Computed values

## CaLaZn4 [F-43m, #216]
r2SCAN results
Im ε_inter at ħω = 3 eV: 6.6
Im ε_inter at ħω = 5 eV: 7.3

## CaGa2O4 [Pna21]
r2SCAN results
hole eff. mass (b direction): 9.2 m₀
hole eff. mass (c direction): 17 m₀
effective mass of holes in the a direction: 19 m₀

## Co2O8PaTh [I-4m2, #119]
r²SCAN+U results
net magnetic moment μ: 0.0 μB/atom

## Al4CrMn [P4/mmm, #123]
r2SCAN results
unscreened intraband plasma energy: 4.17 eV
minimum principal-axis bare plasma energy ħω_p,min: 1.75 eV
energy of the lowest plasmon mode: 18.03 eV
solar absorptance of an opaque sample: 47 %
luminous transmittance of a 10 nm thick film: 22 %
spectral width of the indefinite-permittivity range: 0.24 eV

## As3SbSe6 [P21/m, #11]
r²SCAN+rVV10 results
11 component of the elastic stiffness tensor in Voigt notation: 45.6 GPa
12 component of the elastic stiffness tensor in Voigt notation: 21.2 GPa
13 component of the elastic stiffness tensor in Voigt notation: 15.1 GPa
22 component of the elastic stiffness tensor in Voigt notation: 94.7 GPa
23 component of the elastic stiffness tensor in Voigt notation: 13.9 GPa
33 component of the elastic stiffness tensor in Voigt notation: 29.6 GPa

## B3Ge2Ni8 [Pmmn, #59]
r2SCAN results
Im ε_inter at ħω = 0.5 eV: 44
Im ε_inter at ħω = 0.75 eV: 41
Im ε_inter at ħω = 1 eV: 37
Im ε_inter at ħω = 1.25 eV: 39
Im ε_inter at ħω = 1.5 eV: 31
Im ε_inter at ħω = 2 eV: 25

## LuInO3 [Pnma]
r²SCAN + spin-orbit coupling results
r²SCAN bandgap including SOC: 3.22 eV

## RuSb [Pnma, #62]
r2SCAN results
partial DOS of Ru 4d states at E_F per eV and Ru atom: 1.47
partial DOS of Sb 5s states at E_F per eV and Sb atom: 0.052
partial DOS of Sb 5p states at E_F per eV and Sb atom: 0.29

## GaIn2Sn [Fm-3m, #225], Mössbauer signal from 119Sn nuclei
r2SCAN results
chemical isomer shift of tin relative to SnO2 or CaSnO3: 2.77 mm/s
Sn quadrupole splitting: 0.00 mm/s

## AgNb4S8 [R3m, #160]
r²SCAN+rVV10 results
remark: metallic, and in good metals electrons carry most of the heat
ratio of bulk to shear moduli (K/G): 1.73
longitudinal acoustic velocity: 4.55 km s⁻¹
transverse elastic wave velocity v_t: 2.60 km s⁻¹
average sound velocity: 2.89 km s⁻¹
Debye temperature (Θ_D): 322 K
glass limit of κ_lat: 0.76 W m⁻¹ K⁻¹

## BiCl (bismuth monochloride) [C2/m, #12]
HSE06 results
theoretical band gap E_g: 1.0 eV

## AlGa4IrSc [P4/mmm, #123]
r2SCAN results
color coordinate L*: 79
a* coordinate in CIELAB color space: -1
b* coordinate in CIELAB colour space: 6
C*: 6

## CeO2TeY [I4mm, #107]
r2SCAN results
electron DOS effective mass: 1.4 m₀
effective DOS N_c (T = 300 K): 4e+19 cm⁻³
energy of the next same-spin conduction band above the lowest conduction band: 0.25 eV
separation between E_c↑ and E_c↓: 0.29 eV
effective hole mass: 18 m₀
hole DOS effective mass: 11 m₀

## CoGa2NiRh4 [P4/mmm, #123]
r2SCAN results
principal EFG component V_zz at the Rh site: -1.08 ×10²¹ V/m²
η of the EFG at Rh: 0.89

## GaLa4Sn3 [Pmm2, #25]
r2SCAN results
bulk modulus B_0: 58 GPa

## C16H20Cl2N4O4 [C2, #5]
r²SCAN+rVV10 results
nearest-neighbour bond length d(H–O): 0.98 Å
nearest-neighbour bond length d(H–N): 1.04 Å
nearest-neighbour bond length d(C–H): 1.08 Å
nearest-neighbour bond length d(C–N): 1.33 Å
nearest-neighbour bond length d(H–Cl): 2.07 Å